{"formula": "amorphous mixed oxide of indium, gallium and zinc in the atomic proportions 3:1:1", "case": "O atom (bonded to 1 In, 1 Ga and 1 Zn; 3.80 Å from the defect) at an O vacancy holding one H (charge +1; as H on metal; the missing O was bonded to 2 In and 1 Ga; nearest metals Ga at 1.8 Å, In at 2.1 Å, In at 2.6 Å, In at 3.2 Å and In at 3.7 Å)", "xc": "LAK on r²SCAN geometries", "remark": "such values missed their lab check; a learned potential made the glass; the sign means little, as η is near 1", "quadrupole coupling C_Q of ¹⁷O [MHz]": 4.80}
{"formula": "amorphous In-Ga oxide (In:Ga = 2:1)", "case": "O atom (bonded to 2 In and 1 Ga; 3.08 Å from the defect) at interstitial H (charge -1; as a hydroxyl; nearest metals Ga at 2.4 Å, In at 2.6 Å, Ga at 2.8 Å, In at 3.0 Å and In at 3.1 Å)", "xc": "LAK on r²SCAN geometries", "remark": "such values missed their lab check; a learned potential made the glass; metals trap two of the electrons, and in HSE06 such forms are almost never as stable as charge +1", "quadrupole coupling C_Q of ¹⁷O [MHz]": 5.25}
{"formula": "amorphous Ga-Zn oxide (Ga:Zn = 1:1)", "case": "O atom (bonded to 1 Ga and 2 Zn at 1.79 to 1.99 Å), defect-free, quenched sample 4", "xc": "r²SCAN with semicore states", "remark": "such values missed their lab check; a learned potential made the glass; the sign means little, as η is near 1", "quadrupole coupling C_Q of ¹⁷O [MHz]": 5.12}
{"formula": "amorphous Ga2O3", "case": "O atom (bonded to 3 Ga; 3.83 Å from the defect) at interstitial H (charge -1; as a hydroxyl; nearest metals Ga at 2.4 Å, Ga at 2.4 Å, Ga at 2.5 Å, Ga at 3.0 Å and Ga at 3.2 Å)", "xc": "HSE06 on r²SCAN geometries", "remark": "such values missed their lab check; a learned potential made the glass; metals trap two of the electrons", "quadrupole coupling C_Q of ¹⁷O [MHz]": 6.51}
{"formula": "amorphous mixed oxide of indium, gallium and zinc in the atomic proportions 1:4:1", "case": "O atom (bonded to 3 Ga; 3.36 Å from the defect) at interstitial H (charge +1; as a hydroxyl; nearest metals Zn at 2.5 Å, Ga at 2.5 Å, Ga at 2.6 Å, Zn at 2.6 Å and Ga at 2.7 Å)", "xc": "HSE06 on r²SCAN geometries", "remark": "such values missed their lab check; a learned potential made the glass", "quadrupole coupling C_Q of ¹⁷O [MHz]": 6.09}
{"formula": "amorphous indium-zinc oxide (1:1 In:Zn)", "case": "O atom (bonded to 4 Zn at 1.90 to 2.36 Å), defect-free, melt-quenched sample 5", "xc": "r²SCAN with semicore states", "remark": "such values missed their lab check; a learned potential made the glass", "quadrupole coupling C_Q of ¹⁷O [MHz]": 2.38}
{"formula": "amorphous indium-gallium oxide (3:1 In:Ga)", "case": "O atom (bonded to 4 In; 3.24 Å from the defect) at an O vacancy holding one H (charge +1; as H on metal; the missing O was bonded to 4 In; nearest metals In at 2.2 Å, In at 2.4 Å, In at 2.6 Å, In at 2.7 Å and Ga at 2.9 Å)", "xc": "LAK on r²SCAN geometries", "remark": "such values missed their lab check; a learned potential made the glass", "quadrupole coupling C_Q of ¹⁷O [MHz]": 1.18}
{"formula": "amorphous mixed oxide of indium, gallium and zinc in the atomic proportions 2:1:3", "case": "O atom (bonded to 1 In, 1 Ga and 2 Zn; 3.90 Å from the defect) at interstitial H (charge +1; as a hydroxyl; nearest metals In at 2.5 Å, In at 2.6 Å, Ga at 2.6 Å, Zn at 2.7 Å and In at 2.7 Å)", "xc": "LAK on r²SCAN geometries", "remark": "such values missed their lab check; a learned potential made the glass", "quadrupole coupling C_Q of ¹⁷O [MHz]": -2.30}
{"formula": "amorphous In-Ga oxide (In:Ga = 1:2)", "case": "O atom (bonded to 2 In and 2 Ga; to 2 In and 1 Ga without the defect; 2.61 Å from the defect) at interstitial H (charge -1; as H on metal; nearest metals In at 1.8 Å, Ga at 1.9 Å, Ga at 2.6 Å, In at 2.7 Å and Ga at 3.2 Å)", "xc": "HSE06 on r²SCAN geometries", "remark": "such values missed their lab check; a learned potential made the glass; usually not the lowest form at this charge", "quadrupole coupling C_Q of ¹⁷O [MHz]": 3.15}
{"formula": "amorphous mixed oxide of indium, gallium and zinc in the atomic proportions 2:3:1", "case": "O atom (bonded to 1 In and 2 Ga at 1.82 to 2.26 Å) (the higher in coupling of 2 such), defect-free, melt-quenched sample 3", "xc": "r²SCAN with semicore states", "remark": "such values missed their lab check; a learned potential made the glass", "quadrupole coupling C_Q of ¹⁷O [MHz]": 4.98}
{"formula": "amorphous phase of InGaZnO4 (3 K/ps quench)", "case": "O atom (bonded to 1 In, 1 Ga and 2 Zn; 3.80 Å from the defect) at an O vacancy (charge 0; the missing O was bonded to 2 In and 1 Ga; nearest metals In at 1.4 Å, In at 2.3 Å, Ga at 2.4 Å, In at 3.1 Å and Zn at 3.2 Å)", "xc": "HSE06 on r²SCAN geometries", "remark": "such values missed their lab check; a learned potential made the glass; the sign means little, as η is near 1", "quadrupole coupling C_Q of ¹⁷O [MHz]": 3.70}
{"formula": "amorphous gallium-zinc oxide (1:5 Ga:Zn)", "case": "O atom (bonded to 1 Ga and 3 Zn; 3.65 Å from the defect) at interstitial H (charge +1; as a hydroxyl; nearest metals Zn at 2.4 Å, Zn at 2.6 Å, Zn at 3.1 Å, Ga at 3.1 Å and Zn at 3.1 Å)", "xc": "HSE06 on r²SCAN geometries", "remark": "such values missed their lab check; a learned potential made the glass", "quadrupole coupling C_Q of ¹⁷O [MHz]": 1.93}
{"formula": "amorphous mixed oxide of indium, gallium and zinc in the atomic proportions 2:1:2", "case": "O atom (bonded to 2 In, 1 Ga and 1 Zn; 2.79 Å from the defect) at an O vacancy holding two H (charge +2; as one H on metal and a hydroxyl; the missing O was bonded to 2 In and 1 Zn; nearest metals In at 1.8 Å, Zn at 2.5 Å, Zn at 2.7 Å, In at 2.8 Å and Zn at 3.2 Å)", "xc": "HSE06 on r²SCAN geometries", "remark": "such values missed their lab check; a learned potential made the glass; the structure isn't a minimum in HSE06; includes a lasting rearrangement of the glass; the sign means little, as η is near 1", "quadrupole coupling C_Q of ¹⁷O [MHz]": 4.00}
{"formula": "amorphous In-Ga-Zn oxide (In:Ga:Zn = 1:3:2)", "case": "O atom (bonded to 2 Ga and 1 Zn; 3.21 Å from the defect) at interstitial H (charge -1; as H on metal; nearest metals Ga at 1.8 Å, Zn at 1.8 Å, Zn at 2.8 Å, In at 2.9 Å and Ga at 3.1 Å)", "xc": "HSE06 on r²SCAN geometries", "remark": "such values missed their lab check; a learned potential made the glass; usually not the lowest form at this charge; the sign means little, as η is near 1", "quadrupole coupling C_Q of ¹⁷O [MHz]": 5.12}
{"formula": "amorphous mixed oxide of indium, gallium and zinc in the atomic proportions 1:2:1", "case": "O atom (bonded to 1 In, 2 Ga and 1 Zn at 1.88 to 2.32 Å), defect-free, melt-quenched sample 7", "xc": "LAK on r²SCAN geometries", "remark": "such values missed their lab check; a learned potential made the glass", "quadrupole coupling C_Q of ¹⁷O [MHz]": 3.08}
{"formula": "amorphous indium-zinc oxide (2:1 In:Zn)", "case": "O atom (bonded to 3 In at 2.04 to 2.12 Å) (the lower in coupling of 2 such), defect-free, melt-quenched sample 3", "xc": "LAK on r²SCAN geometries", "remark": "such values missed their lab check; a learned potential made the glass", "quadrupole coupling C_Q of ¹⁷O [MHz]": 1.39}
{"formula": "amorphous indium-zinc oxide (5:1 In:Zn)", "case": "O atom (bonded to 3 In; 3.70 Å from the defect) at an O vacancy (charge +2; the missing O was bonded to 3 In; nearest metals In at 2.1 Å, In at 2.1 Å, In at 2.7 Å, Zn at 3.0 Å and In at 3.8 Å)", "xc": "DFT-r2SCAN", "remark": "such values missed their lab check; a learned potential made the glass", "quadrupole coupling C_Q of ¹⁷O [MHz]": 4.41, "field-gradient asymmetry η": 0.46}
{"formula": "amorphous In-Ga-Zn oxide (In:Ga:Zn = 4:1:1)", "case": "O atom (bonded to 2 In and 1 Ga at 1.89 to 2.10 Å), defect-free, quenched sample 6", "xc": "r²SCAN with semicore states", "remark": "such values missed their lab check; a learned potential made the glass", "quadrupole coupling C_Q of ¹⁷O [MHz]": 2.41}
{"formula": "amorphous mixed oxide of indium, gallium and zinc in the atomic proportions 10:1:1", "case": "O atom (bonded to 3 In and 1 Ga; 3.86 Å from the defect) at an O vacancy (charge +2; the missing O was bonded to 2 In and 1 Zn; nearest metals Zn at 1.9 Å, In at 2.2 Å, In at 2.3 Å, In at 3.2 Å and In at 3.5 Å)", "xc": "DFT-r2SCAN", "remark": "such values missed their lab check; a learned potential made the glass", "quadrupole coupling C_Q of ¹⁷O [MHz]": 3.78, "field-gradient asymmetry η": 0.36}
{"formula": "amorphous gallium-zinc oxide (1:2 Ga:Zn)", "case": "O atom (bonded to 2 Ga and 1 Zn; 2.74 Å from the defect) at an O vacancy (charge 0; the missing O was bonded to 3 Ga and 1 Zn; nearest metals Ga at 1.6 Å, Ga at 1.7 Å, Ga at 2.1 Å, Zn at 2.4 Å and Ga at 3.1 Å)", "xc": "LAK on r²SCAN geometries", "remark": "such values missed their lab check; a learned potential made the glass", "quadrupole coupling C_Q of ¹⁷O [MHz]": 4.53}
{"formula": "amorphous gallium-zinc oxide (5:1 Ga:Zn)", "case": "O atom (bonded to 2 Ga and 1 Zn at 1.82 to 1.95 Å) (the lower in coupling of 2 such), defect-free, melt-quenched sample 8", "xc": "r²SCAN with semicore states", "remark": "such values missed their lab check; a learned potential made the glass", "quadrupole coupling C_Q of ¹⁷O [MHz]": 5.26}
{"formula": "amorphous mixed oxide of indium, gallium and zinc in the atomic proportions 1:1:4", "case": "O atom (bonded to 4 Zn; 3.53 Å from the defect) at an O vacancy (charge +2; the missing O was bonded to 4 Zn; nearest metals Zn at 1.9 Å, Zn at 2.0 Å, Zn at 2.2 Å, Zn at 2.5 Å and Zn at 3.4 Å)", "xc": "DFT-r2SCAN", "remark": "such values missed their lab check; a learned potential made the glass; includes a lasting rearrangement of the glass", "quadrupole coupling C_Q of ¹⁷O [MHz]": 2.60, "field-gradient asymmetry η": 0.28}
{"formula": "In2O3 (amorphous)", "case": "O atom (neighbours In at 2.05 Å (which has 4 O), In at 2.14 Å (4 O), In at 2.24 Å (6 O), In at 2.51 Å (6 O); 1.92 Å from the defect) at an O vacancy with one H 3.8 Å away (charge -1; as H on metal; the missing O was bonded to 3 In; the metals nearest to the vacant site are In at 1.8 Å, In at 1.9 Å, In at 2.2 Å, In at 3.5 Å and In at 3.5 Å)", "xc": "HSE06 on r²SCAN geometries", "remark": "such values missed their lab check; a learned potential made the glass; it may ionize in a larger cell; metals trap two of the electrons, and in HSE06 such forms are almost never as stable as charge +1", "quadrupole coupling C_Q of ¹⁷O [MHz]": 4.01, "field-gradient asymmetry η": 0.39}
{"formula": "amorphous mixed oxide of indium, gallium and zinc in the atomic proportions 1:3:6", "case": "O atom (bonded to 4 Zn; 3.30 Å from the defect) at interstitial H (charge -1; as a hydroxyl; nearest metals Zn at 2.6 Å, Zn at 2.6 Å, Zn at 2.6 Å, Ga at 2.7 Å and Zn at 2.7 Å)", "xc": "LAK on r²SCAN geometries", "remark": "such values missed their lab check; a learned potential made the glass; metals trap two of the electrons, and in HSE06 such forms are almost never as stable as charge +1; includes a lasting rearrangement of the glass", "quadrupole coupling C_Q of ¹⁷O [MHz]": -2.22}
{"formula": "amorphous mixed oxide of indium, gallium and zinc in the atomic proportions 5:1:6", "case": "O atom (bonded to 2 In, 1 Ga and 1 Zn; 2.63 Å from the defect) at interstitial H (charge -1; as a hydroxyl; nearest metals In at 2.6 Å, In at 2.6 Å, In at 2.6 Å, Ga at 2.7 Å and Zn at 2.9 Å)", "xc": "LAK on r²SCAN geometries", "remark": "such values missed their lab check; a learned potential made the glass; it may ionize in a larger cell; metals trap two of the electrons, and in HSE06 such forms are almost never as stable as charge +1; includes a lasting rearrangement of the glass", "quadrupole coupling C_Q of ¹⁷O [MHz]": 3.45}
{"formula": "amorphous indium-gallium oxide (1:5 In:Ga)", "case": "O atom (bonded to 1 In and 2 Ga; 2.90 Å from the defect) at an O vacancy holding two H (charge +2; as one H on metal and a hydroxyl; the missing O was bonded to 1 In and 2 Ga; nearest metals Ga at 1.8 Å, Ga at 1.9 Å, In at 2.5 Å, Ga at 3.2 Å and Ga at 3.6 Å)", "xc": "DFT-r2SCAN", "remark": "such values missed their lab check; a learned potential made the glass", "quadrupole coupling C_Q of ¹⁷O [MHz]": 5.38, "field-gradient asymmetry η": 0.41}
{"formula": "amorphous indium-zinc oxide (1:5 In:Zn)", "case": "O atom (bonded to 1 In and 3 Zn at 1.94 to 2.13 Å), defect-free, melt-quenched sample 4", "xc": "LAK on r²SCAN geometries", "remark": "such values missed their lab check; a learned potential made the glass", "quadrupole coupling C_Q of ¹⁷O [MHz]": 1.72}
{"formula": "amorphous indium-gallium oxide (1:1 In:Ga)", "case": "O atom (bonded to 2 In and 2 Ga at 1.86 to 2.48 Å), defect-free, melt-quenched sample 5", "xc": "r²SCAN with semicore states", "remark": "such values missed their lab check; a learned potential made the glass", "quadrupole coupling C_Q of ¹⁷O [MHz]": -3.23}
{"formula": "amorphous indium-zinc oxide (1:3 In:Zn)", "case": "O atom (bonded to 4 Zn; 2.80 Å from the defect) at an O vacancy holding one H (charge +1; as H on metal; the missing O was bonded to 1 In and 3 Zn; nearest metals Zn at 1.7 Å, Zn at 2.2 Å, In at 2.2 Å, Zn at 2.5 Å and Zn at 3.2 Å)", "xc": "HSE06 on r²SCAN geometries", "remark": "such values missed their lab check; a learned potential made the glass", "quadrupole coupling C_Q of ¹⁷O [MHz]": -3.09}
{"formula": "amorphous In-Ga-Zn oxide (In:Ga:Zn = 2:1:1)", "case": "O atom (bonded to 2 In and 1 Ga; 3.63 Å from the defect) at an O vacancy with one H 3.7 Å away (charge -1; as H on metal; the missing O was bonded to 1 In, 1 Ga and 1 Zn; the metals nearest to the vacant site are In at 2.2 Å, In at 2.6 Å, Ga at 3.3 Å, Zn at 3.6 Å and Ga at 3.8 Å)", "xc": "HSE06 on r²SCAN geometries", "remark": "such values missed their lab check; a learned potential made the glass; it may ionize in a larger cell; metals trap two of the electrons, and in HSE06 such forms are almost never as stable as charge +1; includes a lasting rearrangement of the glass", "quadrupole coupling C_Q of ¹⁷O [MHz]": 4.53}
{"formula": "amorphous In-Ga-Zn oxide (In:Ga:Zn = 3:2:1)", "case": "O atom (bonded to 1 In, 1 Ga and 1 Zn; 3.71 Å from the defect) at interstitial H (charge -1; as a hydroxyl; nearest metals In at 2.6 Å, In at 2.6 Å, Ga at 2.7 Å, In at 2.7 Å and Ga at 3.0 Å)", "xc": "HSE06 on r²SCAN geometries", "remark": "such values missed their lab check; a learned potential made the glass; it may ionize in a larger cell; metals trap two of the electrons, and in HSE06 such forms are almost never as stable as charge +1; the sign means little, as η is near 1", "quadrupole coupling C_Q of ¹⁷O [MHz]": -3.50}
{"formula": "amorphous gallium-zinc oxide (2:1 Ga:Zn)", "case": "O atom (of a hydroxyl; neighbours Ga at 1.92 Å (which has 4 O), Ga at 1.94 Å (5 O); H at 0.990 Å; 0.99 Å from the defect) at interstitial H (charge +1; as a hydroxyl; nearest metals Ga at 2.4 Å, Ga at 2.4 Å, Ga at 2.6 Å, Ga at 2.9 Å and Ga at 2.9 Å)", "xc": "LAK on r²SCAN geometries", "remark": "such values missed their lab check; a learned potential made the glass; includes a lasting rearrangement of the glass", "quadrupole coupling C_Q of ¹⁷O [MHz]": 6.30, "field-gradient asymmetry η": 0.61}